According to r2SCAN, SnRbCsI$_{6}$ (space group F-43m) (remark: doubtful: the cell and its end members may not have kept one structure) has an excess enthalpy over a mechanical mixture of Fm-3m Cs$_{2}$SnI$_{6}$ and Fm-3m Rb$_{2}$SnI$_{6}$ of 0.461 meV per atom.